Simulation summary

formula & space group & system & method & remark & algebraically smallest eigenvalue of Pij, the elastic dipole tensor, in the 0 charge state (positive if the crystal expands) [eV] & intermediate eigenvalue of the elastic dipole tensor in charge state 0 (positive for lattice expansion) [eV] & largest principal value of the elastic dipole tensor in charge state 0 (positive for lattice expansion) [eV] \\
\hline
zirconium silicate & I41/amd, No. 141 & Ge in an interstitial position, in the most stable geometry along its diffusion pathway & GGA-PBEsol & a rival form or path lies close; not checked against measurements & 12.4 & 16.3 & 23.5 \\